Computed values

β-Si3N4(0001) with 6.0 NH2 and 6.0 NH per nm², band of the antisymmetric Si-N stretch of N bonded to Hf and two Si (one mode per cell) at the reacting site after the step N-H* + Hf(OMe)4 → N-Hf(OMe)3* + MeOH, 1.5 nm² cell; GGA-PBEsol (remark: such values missed their lab check in r2SCAN+rVV10; the product may have lower forms); harmonic frequency: 1066 cm⁻¹
atomic O adsorbed on bare θ-TaN(0001), ending in Ta, coverage 1.12 per nm²; r2SCAN+rVV10 (remark: this method missed its lab check; the surface is metastable, as it has a lower form); E_ads (negative for stable adsorption): -8.63 eV; adsorption energy per half O2 molecule consumed, free O2 as reference: -5.80 eV
Pca2₁ HfO2 with 6.25% Gd on cation sites, compensated by vacancies on 1.56% of O sites, (001) film at -3% biaxial strain, one quasi-random Hf30Gd2O63 cell, single domain, axis 1 the long one and 3 along the polarization as counted from fluorite; r2SCAN+rVV10 (remark: functionals disagree widely); electronic (clamped-ion) part of the piezoelectric coefficient e33: 0.64 C m⁻²; ion-relaxation contribution to e33: -1.35 C m⁻²
dissociation step CCHCHCCHC(a) → CCHCHC(a) + CHC(a) on the Si-terminated C49-TiSi2(021) slab (bulk cell with a < c < b); harmonic transition-state theory on optB88-vdW//rev-vdW-DF2 (remark: the same calculation in rev-vdW-DF2 missed its lab check on barriers); log10 of the rate constant of the forward reaction in s⁻¹ at 200 °C: -0.3; log10 of the rate constant of the forward reaction in s⁻¹ at 300 °C: 1.9; log10 of the rate constant of the forward reaction in s⁻¹ at 400 °C: 3.5; log10 of the reverse rate constant in s⁻¹ at 300 °C, per site at unit coverages: 4.9
CH3CH2O adsorbed on Ir(111) precovered with 11.6 F per nm², 1.03 nm² cell; rev-vdW-DF2 (remark: this method missed its lab check on clean surfaces); formation energy relative to CH4(g), H2O(g) and H2(g): 0.68 eV; ΔE_ads relative to the clean surface (positive = weaker adsorption): -0.80 eV
4H-silicon carbide, B_C-B_C, 4H polytype, charge -1, spin 1/2, on the quasi-cubic site of C and the quasi-cubic site of C, about Cs symmetry, nucleus: Si with 3 C at 1.89 to 1.90 Å and 1 B at 1.92 Å, 1.92 Å from the atom with the most spin, mean of 2 alike; HSE (remark: the isotropic part lacks core polarization); ²⁹Si A-tensor principal component of least magnitude: 12.7 MHz; ²⁹Si hyperfine parameter A_2 (principal values ordered by magnitude): 13.3 MHz; ²⁹Si principal hyperfine coupling constant of largest magnitude: 14.3 MHz
gas-phase electron-impact dissociative ionization CHFCl + e⁻ → H⁺ + CFCl + 2e⁻; PBE0-D3(BJ)//ωB97X-D3(BJ) (remark: not checked against measurements); reaction threshold energy from thermochemistry at 0 K: 17.02 eV
clean Si(001)-2×1 with rebonded SB steps, reaction H2O(g) → OH* + H* (dissociative adsorption) at two neighbouring rebonded atoms at a step's foot (bare Si and bare Si), 4.73 nm² cell; HSE06-D3(BJ)//r2SCAN+rVV10 (remark: r2SCAN+rVV10 missed its lab check on barriers; the steps were kept buckled, though a level form with spins is lower in some methods); ΔE‡ (from the adsorbed state): 0.19 eV; energy of the transition state above the separated reactants: -0.74 eV
dissociation step H2(a) → 2 H(a) over Mo(110) with an adlayer of 4.5 N(CH3)2 per nm², 1.12 nm² cell; optB88-vdW//rev-vdW-DF2 (remark: the same calculation in rev-vdW-DF2 missed its lab check on clean surfaces' barriers; it may split as it lands; the layer rearranges into a higher form than its reference, and a lower one may exist; no saddle, as the path falls straight to the products); proposed-path barrier height above the adsorbed initial state: 0.11 eV
non-crystalline Al2O3 with 7.2 surface OH groups per square nanometer, reaction O-H* + SiMe3Cl → O-SiMe3* + HCl (SiMe3Cl = chlorotrimethylsilane), 1.11 nm² cell; r2SCAN+rVV10 (remark: not checked against measurements; one patch of a glass that a learned potential made; other bonds change too; the slab has a lower form); reaction energy from the separated reactants to the adsorbed products: -0.73 eV; E(separated products) − E(separated reactants): -0.39 eV; desorption energy of the gaseous by-product: 0.35 eV
bare, unpassivated (110) RuAl, surface Ru atom (bonded to 6 Al and 4 Ru, and to Ti of the adsorbate; 0.1 Å below the adsorbate-free surface's top heavy atom) beside reacted TiCl4 (split into Cl3Ti (on Al and Ru) and Cl (on Al and Ru)), coverage 1.00 per nm²; PBEsol ΔSCF on r2SCAN+rVV10 geometries (remark: its lab check passed, but had no case like this; its calibration, in a metal, may not carry over; other products may be lower); E_B(Ru 3d5/2) (E_F = 0, calibrated to one experimental line): 279.12 eV
dissociative electron capture by gaseous SiH2F to give SiHF + H⁻; CCSD(T)//ωB97X-D3(BJ) (remark: not checked against measurements); reaction threshold energy from thermochemistry at 0 K: 1.73 eV
water attack facilitated by H2SO4(aq) on the SiN_x model cluster Si(NH2)3-NHSiH3 with rupture of the Si–N bond, 3 further explicit waters, etchant at 1 mol/L, its parts already together, associative path; ωB97M-V/SMD//B3LYP-D4 (remark: this method missed its lab check); Gibbs energy of the Si–O bond-forming transition state TS4 referenced to infinitely separated reactants at 25 °C: -67.8 kJ/mol; ΔG(INT4) vs. separated reactants (adduct, 25 °C): -100.6 kJ/mol; Gibbs free energy of the fifth intermediate (adduct) relative to the separated reactants at 25 °C: -113.4 kJ/mol; Gibbs energy at 25 °C of the sixth reaction intermediate (adduct) minus that of the separated reactants: -135.6 kJ/mol; Gibbs energy of the seventh transition state relative to the separated reactants (Si-N breaks, 25 °C): -104.0 kJ/mol; relative free energy of the product complex (PC) at 25 °C, with the sum of the isolated reactants set to zero: -128.5 kJ/mol
β-Ni3Sb [Fm-3m], r2SCAN structure; r²SCAN (remark: the lattice has imaginary phonons at 295 K in one or more functionals); ballistic-limit conductance per cross-sectional area, current crossing the (001) plane: 1.14 ×10¹⁵ S/m²; ballistic-limit conductance per cross-sectional area, current crossing the (110) plane: 1.08 ×10¹⁵ S/m²; ballistic-limit conductance per cross-sectional area, current crossing the (111) plane: 1.11 ×10¹⁵ S/m²
non-crystalline SiO2 with 4.1 surface OH groups per square nanometer, reaction O-H* + Hf(OiPr)4 → O-Hf(OiPr)3* + iPrOH (Hf(OiPr)4 = tetraisopropoxohafnium) at a full inhibitor layer of (dimethylamino)trimethylsilane (bound by SiMe3(NMe2) + H* → SiC3H9* + C2H7N; 2.8 per nm²), less one molecule per cell,, 1.45 nm² cell, gas at 10 Pa; transition-state theory on HSE06-D3(BJ)//r2SCAN+rVV10 (remark: not checked against measurements; crowded by its periodic images; from a constrained structure, not a true saddle; one patch of a glass that a learned potential made; the slab has a lower form; with estimated vibrations); log10(net TOF / s⁻¹) at 150 °C, without competing reactions: 2.8; log10(net TOF / s⁻¹) at 250 °C, without competing reactions: 1.3; log10(net TOF / s⁻¹) at 350 °C, without competing reactions: 0.3
decomposition of chemisorbed or physisorbed AlH2F to surface-bound AlHF and H on Al/Rh-terminated RhAl(110); harmonic transition-state theory on rev-vdW-DF2 (remark: this method missed its lab check on barriers); log10 of the rate constant of the forward reaction in s⁻¹ at 200 °C: 12.9; log10 of the rate constant of the forward reaction in s⁻¹ at 300 °C: 12.9; log10 of the rate constant of the forward reaction in s⁻¹ at 400 °C: 13.0; log10 of the fraction of gas-phase collisions with the surface that lead to reaction at 300 °C: 0.0
LuNi2Si2 [I4/mmm]; GGA-PBEsol; length of lattice vector a: 3.8623 angstrom; c: 9.4361 angstrom
an isolated pair of neutral Cr and In atoms, lowest electronic state found, spin-unrestricted; scalar-relativistic r2SCAN; total spin squared ⟨S²⟩ at an interatomic distance of 1.2 Å: 8.76; total spin squared ⟨S²⟩ at an interatomic distance of 1.3 Å: 4.82; total spin squared ⟨S²⟩ at an interatomic distance of 1.4 Å: 4.65; total spin squared ⟨S²⟩ at an interatomic distance of 1.5 Å: 4.61; total spin squared ⟨S²⟩ at an interatomic distance of 1.6 Å: 9.15; total spin squared ⟨S²⟩ at an interatomic distance of 1.8 Å: 9.21
Nb3Be2 [P4/mbm], (101) top surface, current along [010], single crystal with fully diffuse surfaces; r2SCAN + a Boltzmann size-effect model (remark: not checked against measurements; its bulk resistivity comes from a calculation that missed its lab check); 295 K resistivity of a 5 nm-thick film: 59.9 μΩ cm; 295 K resistivity of a 10 nm-thick film: 53.6 μΩ cm; 295 K resistivity of a 20 nm-thick film: 50.7 μΩ cm
Ge(100) slab with F surface coverage of 4.7 atoms per square nanometre, built from the bare p(2×2) surface with buckled dimers, 1.28 nm² cell; HSE06//r2SCAN+rVV10 (remark: r2SCAN+rVV10 missed its lab check on level shifts); slab VBM vs. vacuum: -6.93 eV; conduction band minimum of the slab relative to vacuum: -5.71 eV
wurtzite GaN [P63mc], Si on N's site, in its lowest form at each charge; HSE (remark: not checked against measurements); P_min (q = 0), lowest principal value of the elastic dipole tensor P_ij (P > 0 for expansion): 16.5 eV; intermediate eigenvalue of the elastic dipole tensor in charge state 0 (positive for lattice expansion): 23.0 eV; highest principal component of the elastic dipole tensor, P_max (charge state 0, positive for expansion of the host): 25.2 eV
the gas-phase reaction CH3CCH → CH2CCH + H; a collision-limit estimate on PBE0-D3(BJ) with Lindemann falloff (remark: not checked against measurements); decadic logarithm of the maximum rate coefficient in s⁻¹ at 300 °C in 100 Pa of N2: -16.6
adsorbed CH2OH on Al-terminated Al3Ti(110); rev-vdW-DF2; total net Bader charge summed over the adsorbate atoms: -0.86 e; work function change upon adsorption at one adsorbate per 1.4 nm²: -0.40 eV; ω_max of the adsorbate (harmonic): 3588 cm⁻¹
gaseous CF3C≡CH⁻, doublet, anion of: 3,3,3-trifluoropropyne; ωB97X-D3(BJ) (remark: the ion is at best metastable); zero-point vibrational energy (ZPVE): 0.829 eV; lowest normal-mode frequency (harmonic): 71 cm⁻¹; highest harmonic frequency ω_max: 3051 cm⁻¹
Si28B6P4O75 glass (a borophosphosilicate with Si, B and P in the atomic proportions 14:3:2), one Xe atom, at one cell's bottleneck, in a ring of 5 Si, 2 P and 7 O atoms, centred 0.87 Å from the nearest atom of the undisturbed glass, closest contact Xe to O 2.87 Å; PBE0-D3(BJ) on r2SCAN+rVV10 geometries (remark: not checked against measurements; the glass is a bond-switching model; bonds of the glass change; counted from a lower form of the glass); permeation activation energy E_P (maximum along the most favorable pathway through the glass, measured from the free gas): 1.99 eV; bottleneck energy of the easiest diffusion path through the glass, relative to the most stable site: 2.14 eV
isolated system of one neutral calcium atom and one neutral vanadium atom, lowest electronic state found, classical scattering by the repulsive part of the potential, by centre-of-mass energy; scalar-relativistic r2SCAN (remark: not checked against measurements); transport cross-section σ_tr at E = 100 eV: 3.24 Å²; transport cross-section σ_tr at E = 300 eV: 1.88 Å²; transport cross-section σ_tr at E = 1000 eV: 0.965 Å²; transport cross-section σ_tr at E = 3000 eV: 0.450 Å²
interstitial H in the coincidence interface between Ta-terminated WC-type TaN(0001) and Si-terminated CoSi2(111), most stable interstitial site, one solute atom per 0.86 nm², matched at 7:12 surface cells, rotated by 10.9°, TaN strained by -2.2% and -2.2%; r²SCAN (remark: not checked against measurements; an idealized interface, with no sites tried inside the TaN); E_seg relative to a bulk CoSi2 interstitial site (negative = bound): -1.26 eV
(CH3)2NNH2 adsorbed on Hf/N-terminated HfN(100); optB88-vdW//rev-vdW-DF2 (remark: the same calculation in rev-vdW-DF2 missed its lab check on binding energies; the program warned about an electronic state); harmonic free energy of adsorption at 10 Pa and 200 °C: -0.16 eV; harmonic free energy of adsorption at 10 Pa and 300 °C: 0.11 eV; harmonic free energy of adsorption at 10 Pa and 400 °C: 0.38 eV
β-ZrF4(100) bearing one additional ZrF4 unit, reaction Zr(CH3)* + F* + CH4(g) → Zr(CH3)2* + HF(g) at the added Zr atom (originally bonded to 6 F), 1.54 nm² cell; RPBE//r2SCAN+rVV10 (remark: not checked against measurements); energy change on ligand uptake: 2.99 eV
halite-type AlN with chromium replacing 41.7% of the host cations, stress-free, one quasi-random Al28Cr20N48 cell; r2SCAN+rVV10 (remark: this method missed its lab check; an electronic state is unsure; a structure has almost no gap, so the k-mesh may be too coarse; sensitive to the k-mesh or electronic state); E − E_wz: -198.0 meV per formula unit
isolated system of one neutral palladium atom and one neutral tantalum atom, lowest electronic state found, classical scattering by the repulsive part of the potential, by centre-of-mass energy; scalar-relativistic ωB97M-V (remark: not checked against measurements); transport cross-section σ_tr at E = 100 eV: 4.87 Å²; transport cross-section σ_tr at E = 300 eV: 3.27 Å²; transport cross-section σ_tr at E = 1000 eV: 1.95 Å²; transport cross-section σ_tr at E = 3000 eV: 1.11 Å²
OSG (SiCOH) with one methyl group per Si atom (modeled as Si22C22O33H66), reaction Si-O + HF → Si-F + H-O of one molecule with one Si-O bond, at one 1.63 Å bond picked as typical, with the attacked Si bonded to 3 O and 1 C, and the leaving O to 2 Si at an angle of 133° to the bond, in the product; r2SCAN+rVV10 (remark: the glass is a bond-switching model); Bader atomic charge Q of the attacked silicon centre: 3.16 e; Bader charge on the leaving O atom: -1.45 e; Bader charge on the F atom of the molecule: -0.86 e; partial charge (Bader) on the transferred H: 0.64 e